Calculated properties

SrPtSb (P-6m2) by r2SCAN+rVV10 -> ΔEf -1.06 eV atom⁻¹
hexagonal Zr2Ni3Ga (P63/mmc) by GGA-PBEsol -> ΔEf -0.55 eV atom⁻¹
monoclinic Nb3O7 (C2/m) by r²SCAN -> ΔEf -2.86 eV atom⁻¹
Ca3MgS4 (Cmmm) by r²SCAN -> ΔEf -2.23 eV atom⁻¹
Cs2CuVTe4 (Fddd) by r2SCAN+rVV10 -> ΔEf -0.76 eV atom⁻¹
monoclinic Na4PtHf4N6 (P2/m) by r²SCAN -> ΔEf -1.29 eV atom⁻¹
monoclinic RuNbO4 (P21/c) by r2SCANh -> ΔEf -2.11 eV atom⁻¹
Ta3Au2N2 (P63/mmc) by r²SCAN -> ΔEf -0.67 eV atom⁻¹
CuBe2AlTe4 (I-42m) by r2SCAN+rVV10 -> ΔEf -0.41 eV atom⁻¹
orthorhombic Rb2LiGaAs2 (Ibam) by HSE06+D3 -> ΔEf -0.70 eV atom⁻¹
CuAg3Au3Ga2 (P-62m) by r²SCAN -> ΔEf -0.08 eV atom⁻¹
tetragonal Ti17TaIr18 (P4/mmm) by r²SCAN -> ΔEf -0.93 eV atom⁻¹
tetragonal ordered Sn0.5Si0.5Se2 (I-4) by r²SCAN -> ΔEf -0.46 eV atom⁻¹
ZrW3N6 (P63/mcm) by r²SCAN -> ΔEf -0.82 eV atom⁻¹
tetragonal Pr2CoRu3Si4 (P-4m2) by r²SCAN -> ΔEf -0.85 eV atom⁻¹
Na6Sc3Sb5Se15 (Cm), no spin by r2SCAN+rVV10 -> ΔEf -1.10 eV atom⁻¹
monoclinic GaIrTe4 (P2/m) by r2SCAN+D4 -> ΔEf -0.26 eV atom⁻¹
cubic CoRhGa2 (Fm-3m), no spin by r²SCAN -> ΔEf -0.40 eV atom⁻¹
triclinic RbTl3Cr2V2Cl10F2 (P1) by r²SCAN -> ΔEf -1.72 eV atom⁻¹
trigonal YF3 (P-3c1) by r2SCAN+rVV10 -> ΔEf -4.52 eV atom⁻¹ [measured: YF3 (orthorhombic, Pnma): formation enthalpy = -410.7 kcal/mol (298 K)]
GaSb by HSE -> ΔEf -0.25 eV atom⁻¹ [measured: formation enthalpy = -41.8 kJ/mol (298 K)]
monoclinic CuZn2InTe2Se2 (C2) by r2SCAN+rVV10 -> ΔEf -0.54 eV atom⁻¹
Cu7NiO8 (P4/mmm) by r2SCAN+U -> ΔEf -0.76 eV atom⁻¹
tetragonal ordered ZrGe0.5Si0.5Te (P-4m2) by r²SCAN -> ΔEf -0.89 eV atom⁻¹
tetragonal MgIr2Be2 (P4/mbm) by r²SCAN -> ΔEf -0.58 eV atom⁻¹
monoclinic V5B12 (C2/m) by r²SCAN -> ΔEf -0.65 eV atom⁻¹
monoclinic LiSrYMg3N4 (C2/m) by r²SCAN -> ΔEf -0.98 eV atom⁻¹
tetragonal Bi2Sn2O7 (P41212) by r2SCAN+rVV10 -> ΔEf -1.70 eV atom⁻¹
orthorhombic MgGeN2 (Pna21) by r²SCAN -> ΔEf -0.73 eV atom⁻¹
triclinic Sc4Cr5MoO24 (P1) by r2SCAN+rVV10 -> ΔEf -2.43 eV atom⁻¹
orthorhombic BeAl7Ta16O48 (Cmmm) by r²SCAN -> ΔEf -3.05 eV atom⁻¹
tetragonal PtCu2Be9 (P-4m2) by r²SCAN -> ΔEf -0.26 eV atom⁻¹